Calculated properties

When Sr2ZnBiSb (Cmc2_1) is calculated with r2SCAN+rVV10, the band gap pressure coefficient is 47.0 meV/GPa, the calculated bandgap volume deformation potential α_V is -1.53 eV, the calculated volume deformation potential of the minimum direct band gap is -1.53 eV and the bulk modulus B is 32.5 GPa.

When K5Na(S2O6)2Cl2 (P4/mnc) is calculated with DFT-r2SCAN, the band gap pressure coefficient is 101 meV/GPa, the calculated bandgap volume deformation potential α_V is -2.32 eV, the calculated volume deformation potential of the minimum direct band gap is -2.41 eV and the bulk modulus B is 22.9 GPa.

When ZrP2O6F2 (P-3m1) is calculated with r2SCAN+rVV10, the band gap pressure coefficient is -22.5 meV/GPa, the calculated bandgap volume deformation potential α_V is 0.37 eV, the calculated volume deformation potential of the minimum direct band gap is 0.37 eV and the bulk modulus B is 16.3 GPa.

When Li2TiS3 (C2/m) is calculated with DFT-r2SCAN, the band gap pressure coefficient is -38.3 meV/GPa, the calculated bandgap volume deformation potential α_V is 2.06 eV, the calculated volume deformation potential of the minimum direct band gap is 1.88 eV and the bulk modulus B is 53.6 GPa.

When ScGa(BO3)2 (R-3) is calculated with DFT-r2SCAN, the band gap pressure coefficient is 29.9 meV/GPa, the calculated bandgap volume deformation potential α_V is -5.64 eV, the calculated volume deformation potential of the minimum direct band gap is -5.62 eV and the bulk modulus B is 188 GPa.

We ran r2SCAN+rVV10 on KLu(C2O4)2·4H2O (I41/a) and found that its band gap pressure coefficient is -15.2 meV/GPa, its calculated bandgap volume deformation potential α_V is 0.54 eV, its calculated volume deformation potential of the minimum direct band gap is 0.58 eV and its bulk modulus B is 35.5 GPa.

We ran r2SCAN+rVV10 on Ba2GaSiP (P2_1/m) and found that its band gap pressure coefficient is -19.9 meV/GPa, its calculated bandgap volume deformation potential α_V is 0.65 eV, its calculated volume deformation potential of the minimum direct band gap is 1.81 eV and its bulk modulus B is 32.5 GPa.

We ran r2SCAN+rVV10 on InGaSnF6 (P3m1) and found that its band gap pressure coefficient is -276 meV/GPa, its calculated bandgap volume deformation potential α_V is 4.74 eV, its calculated volume deformation potential of the minimum direct band gap is 3.74 eV and its bulk modulus B is 17.2 GPa.

We ran r2SCAN+rVV10 on β-ReCl4 and found that its band gap pressure coefficient is -60.6 meV/GPa, its calculated bandgap volume deformation potential α_V is 0.94 eV, its calculated volume deformation potential of the minimum direct band gap is 0.59 eV, its fractional change in magnetic moment per fractional change in volume is 0.21 and its bulk modulus B is 15.5 GPa.

We ran r2SCAN+rVV10 on BaAgScTe3 (Cmcm) and found that its band gap pressure coefficient is -41.2 meV/GPa, its calculated bandgap volume deformation potential α_V is 1.77 eV, its calculated volume deformation potential of the minimum direct band gap is 1.16 eV and its bulk modulus B is 42.9 GPa.

We ran r2SCAN+U+rVV10 on Al2TiCl8 (C2/c) and found that its band gap pressure coefficient is -61.2 meV/GPa, its calculated bandgap volume deformation potential α_V is 0.71 eV, its calculated volume deformation potential of the minimum direct band gap is 0.49 eV, its fractional change in magnetic moment per fractional change in volume is 0.00 and its bulk modulus B is 11.6 GPa.

We ran r2SCAN+rVV10 on PbIBr (Pnma) and found that its band gap pressure coefficient is -89.2 meV/GPa, its calculated bandgap volume deformation potential α_V is 1.68 eV and its bulk modulus B is 18.8 GPa.

When Cs2MgH4 (I4/mmm) is calculated with DFT-r2SCAN, the band gap pressure coefficient is 115 meV/GPa, the calculated bandgap volume deformation potential α_V is -1.93 eV, the calculated volume deformation potential of the minimum direct band gap is -0.26 eV and the bulk modulus B is 16.8 GPa.

When Ag2CrV2S6 (C2/m) is calculated with DFT-r2SCAN, the band gap pressure coefficient is 9.8 meV/GPa, the calculated bandgap volume deformation potential α_V is -0.56 eV, the calculated volume deformation potential of the minimum direct band gap is -0.44 eV, the fractional change in magnetic moment per fractional change in volume is 0.50 and the bulk modulus B is 56.8 GPa.

When MgTiN2 (R-3m) is calculated with DFT-r2SCAN, the band gap pressure coefficient is -5.0 meV/GPa, the calculated bandgap volume deformation potential α_V is 1.09 eV, the calculated volume deformation potential of the minimum direct band gap is -1.43 eV and the bulk modulus B is 217 GPa.

When Zn(NO3)2 (R3) is calculated with r2SCAN+rVV10, the band gap pressure coefficient is -7.2 meV/GPa, the calculated bandgap volume deformation potential α_V is 0.26 eV, the calculated volume deformation potential of the minimum direct band gap is -0.71 eV and the bulk modulus B is 35.8 GPa.

When ZnAl2VO6 (C2/c) is calculated with r2SCAN+U, the band gap pressure coefficient is 7.3 meV/GPa, the calculated bandgap volume deformation potential α_V is -1.01 eV, the calculated volume deformation potential of the minimum direct band gap is -1.02 eV, the fractional change in magnetic moment per fractional change in volume is 0.12 and the bulk modulus B is 139 GPa.

When CaAg2SiS4 (I222) is calculated with DFT-r2SCAN, the band gap pressure coefficient is -36.8 meV/GPa, the calculated bandgap volume deformation potential α_V is 1.66 eV, the calculated volume deformation potential of the minimum direct band gap is 2.32 eV and the bulk modulus B is 45.1 GPa.

We ran r2SCAN+U on Mn2TeO6 (P4_2/mnm) and found that its band gap pressure coefficient is -19.7 meV/GPa, its calculated bandgap volume deformation potential α_V is 3.34 eV, its calculated volume deformation potential of the minimum direct band gap is 3.47 eV, its fractional change in magnetic moment per fractional change in volume is 0.22 and its bulk modulus B is 170 GPa.

We ran r2SCAN+rVV10 on AgC2S2O6F6 (P-1) and found that its band gap pressure coefficient is -12.7 meV/GPa, its calculated bandgap volume deformation potential α_V is 0.21 eV, its calculated volume deformation potential of the minimum direct band gap is 0.03 eV, its fractional change in magnetic moment per fractional change in volume is -0.08 and its bulk modulus B is 16.8 GPa.

We ran r2SCAN+rVV10 on La5GaSe8 (I-4) and found that its band gap pressure coefficient is -56.2 meV/GPa, its calculated bandgap volume deformation potential α_V is 3.54 eV, its calculated volume deformation potential of the minimum direct band gap is 2.41 eV and its bulk modulus B is 62.9 GPa.

We ran DFT-r2SCAN on Ba2Cu2ZrS5 (C2/m) and found that its band gap pressure coefficient is -36.5 meV/GPa, its calculated bandgap volume deformation potential α_V is 2.18 eV, its calculated volume deformation potential of the minimum direct band gap is 1.70 eV and its bulk modulus B is 59.6 GPa.

We ran DFT-r2SCAN on Ag2Zn3F8 (C2/m) and found that its band gap pressure coefficient is -35.6 meV/GPa, its calculated bandgap volume deformation potential α_V is 2.22 eV, its calculated volume deformation potential of the minimum direct band gap is 2.22 eV and its bulk modulus B is 62.5 GPa.

We ran DFT-r2SCAN on CaBiCuS3 (P2_1/m) and found that its band gap pressure coefficient is 85.5 meV/GPa, its calculated bandgap volume deformation potential α_V is -4.95 eV, its calculated volume deformation potential of the minimum direct band gap is -4.99 eV and its bulk modulus B is 58.0 GPa.